Calculated properties

formula  space group  case  functional  remark  result  observed
InGaAl4P6  P3m1, #156  Vac_P[0] (site 6 of 6), 36-atom cell, μ_i = μ_i(pure element)  r²SCAN+D4  doubtful: it includes the strain energy of another functional's geometry  ΔE_f 4.36 eV  -
InGa3Al3As7  Cm, #8  Vac_As[0] (site 3 of 7), cell size N_atoms = 42  DFT-r2SCAN  -  average outward breathing displacement of the defect's nearest neighbours -0.226 Å; maximum host-atom displacement Δr_max 0.576 Å  -
WOF3  Cmcm, #63  nanosheet, 1 ML  rVV10  -  calculated VBM–CBM gap 0.00 eV  -
NbV2W9  Immm  -  optB88-vdW  -  calculated VBM–CBM gap 0.00 eV  -
HfSeTe  Cm, #8  nanosheet, 1 ML  HISS  doubtful: this k-mesh is coarse for a metal  IP 5.39 eV  -
HfTi3P2  I4mm, #107  Vac_P[0] (next to 4 Hf and 5 Ti), 30-atom cell, μ_i = μ_i(pure element)  DFT-r2SCAN  -  ΔE_f 5.33 eV  -
MgZnSe2  P3m1, #156  Vac_Zn[0] (site 3 of 3), cell size N_atoms = 36  DFT-r2SCAN  -  total magnetic moment per cell 1.989 μ_B; maximum atom-resolved spin moment 0.319 μ_B  -
CaAl2B2O7  R32, #155  Ge_Al, on 1 of 8 sublattice sites  DFT (LDA)  -  total magnetic moment per cell 1 μ_B; maximum atom-resolved spin moment 0.589 μ_B  -
Mg2ZnCd2HgTe6  Cm, #8  -  DFT-HSE06  -  calculated VBM–CBM gap 1.75 eV  -
BaBAsO5  P3121  neutral B interstitial, 24-atom cell  revTPSS  -  calculated max. energy gap near E_F 2.331 eV; calculated energy of the lowest unoccupied state relative to the highest occupied state 0.836 eV  -
CdSn7O8  Pmm2  sheet, 1 layer  DFT (LDA)  -  cleavage energy E_cl 0.58 J m⁻²  -
Sc5As4Se  I4/m  -  PET-OMat-S (machine-learned potential)  -  shear modulus (VRH average) 52.43 GPa; modulus of elasticity (Hill average) 130.0 GPa; elastic stiffness c11 174.6 GPa; elastic stiffness c12 43.82 GPa; elastic stiffness c13 29.55 GPa; elastic stiffness c33 192.7 GPa  -
ZrIn3  I4/mmm, #139  (100) surface plane, t_film = 4.2 Å  MS-B86bl  -  E_vac − E_F 3.79 eV  -
BaCuO2  P3121  neutral He interstitial, 36-atom cell, from the pure elements  SevenNet-0 (machine-learned potential)  -  ΔE_f -0.38 eV  -
ZnTe2V2O10  P-1, #2  -  DFT-HSE06  -  calculated max. energy gap near E_F 3.087 eV; calculated energy of the lowest unoccupied state relative to the highest occupied state 3.087 eV  -
HfCo4Ag  F-43m, #216  Al_Co, on 1 of 16 sublattice sites  DFT-r2SCAN  -  ΔE_sub -0.76 eV  -
LiSn3BiTe5  -  (11-20) slab, roughly 9 angstroms thick, using the ordered phase's crystallographic axes, outermost tin atoms replaced by lead  DFT-HSE06  -  calculated lowest direct band-gap energy E_dir 0.925 eV  -
NbRh  Pmma, #51  (110) surface plane, t_film = 6.5 Å  HSEsol  doubtful: it includes the strain energy of another functional's geometry  specific surface energy 2.89 J m⁻²  -
PbSnSSe  R-3m, #166  (10-10) surface plane, t_film = 4.8 Å  rSCAN  doubtful: a label or description may not fit the structure that was computed  calculated VBM–CBM gap 0.85 eV  -
rhombohedral perovskite LaMnO3  -  -  v2-sregTM  -  maximum atom-resolved spin moment 3.663 μ_B  LaMnO3 (Pnma): ordered moment 3.7 μB (for Mn)
NbRhCuIn  F-43m, #216  -  DFT-r2SCAN  -  unit cell dimension a 6.321 Å  -
Nb5Ru3  P4/mmm, #123  Vac_Nb[0] (site 3 of 3), cell size N_atoms = 32  DFT-r2SCAN  -  density of electronic states g(E) within roughly 0.4 eV on either side of the Fermi level 0.954 states/eV per atom  -
La3ScZn4  P4/mmm, #123  Zn_La[0] (12-fold site), cell size N_atoms = 32  DFT-r2SCAN  -  average outward breathing displacement of the defect's nearest neighbours -0.333 Å; maximum host-atom displacement Δr_max 0.511 Å  -
YAsTe  P4/nmm, #129  As_Te[0], 48-atom cell, μ_i = μ_i(pure element)  MS-PBEl  doubtful: it includes the strain energy of another functional's geometry  ΔE_f 1.21 eV  -